Crystal	System	Theory	Remark	Result
a-HfO₂/a-In₃GaZn₂O₈ interface with a nearby oxygen vacancy	distance to interface 2 = 0.7 Å, in a-In₃GaZn₂O₈, nearest neighbors 1 × Hf, 3 × In	TASK	one site in one model; the glass itself may hold the carrier; not converged with the cell's size; a lower structure may be missing; the same calculation in HSE06 missed its lab check	transition level above valence band of amorphous In3GaZn2O8 (+2/0) 1.88 eV
a-Al₂O₃/a-In₃GaZn₂O₈ interface with a nearby oxygen vacancy	interface 2, depth 2.8 Å into a-In₃GaZn₂O₈, CN(Ga) = 1, CN(In) = 1, CN(Zn) = 1	HISS	one site in one model; one charge is only metastable; the glass itself may hold the carrier; includes a wider rearrangement of the stack; not converged with the cell's size; a lower structure may be missing; the same calculation in HSE06 missed its lab check	transition level above valence band of amorphous In3GaZn2O8 (+2/+1) 3.76 eV; transition level above valence band of amorphous In3GaZn2O8 (+2/0) 3.24 eV